Calculations on CeO2 (space group Fm-3m) (fluorite-type structure, in shear on (001) along [110], other stresses relaxed) with r2SCAN (remark: past the first instability in r2SCAN) yield a bond distance r_Ce–O (bond with the largest elongation, shear strain 24.5%) of 2.667 Å, a bond distance r_Ce–O (bond with the largest elongation, shear strain 28%) of 2.729 Å, a bond distance r_Ce–O (bond with the largest elongation, shear strain 29.8%) of 2.768 Å, a bond distance r_Ce–O (bond with the largest elongation, shear strain 31.5%) of 2.802 Å and a bond distance r_Ce–O (bond with the largest elongation, shear strain 35%) of 2.887 Å.